Simulation summary

NbVO4 (space group Cmmm, #65), under uniaxial strain of +0.75% in the [001] direction by r²SCAN → maximum distance from Nb to its first-shell neighbors 2.006 Å, mean strain normal to the load axis 0.457 %
Ti2NbCo2Al3 (space group Pmm2), -3.6% uniaxial strain along [100] by GGA-PBE → maximum distance from Nb to its first-shell neighbors 2.855 Å, mean strain normal to the load axis 1.452 %
Ti2MoNbRu4 (space group Pmmm, #47), biaxially strained by -3.6% in the (100) plane by GGA-PBE → maximum distance from Nb to its first-shell neighbors 3.162 Å, perpendicular strain ε_⊥ along the (100) normal 4.044 %
ZrTa2Nb3N6 (space group Cm), +1.5% uniaxial strain along [001] by GGA-PBEsol → maximum distance from Nb to its first-shell neighbors 2.251 Å, mean strain normal to the load axis -0.363 %
TaNb2 (space group Fmmm, #69) by GGA-PBE → maximum distance from Nb to its first-shell neighbors 2.873 Å
Pb2BiNbO6 (space group Amm2, #38), under uniaxial strain of +2% in the [001] direction by GGA-PBE → maximum distance from Nb to its first-shell neighbors 1.921 Å, mean strain normal to the load axis -0.298 %
Nb2MoSi6 (space group C222, #21), biaxially strained by -0.75% in the (001) plane by r²SCAN → maximum distance from Nb to its first-shell neighbors 2.769 Å, perpendicular strain ε_⊥ along the (001) normal 0.359 %
NbVO5 (space group Cc, #9), under uniaxial strain of +3% in the [001] direction by GGA-PBE → maximum distance from Nb to its first-shell neighbors 2.271 Å, mean strain normal to the load axis -0.616 %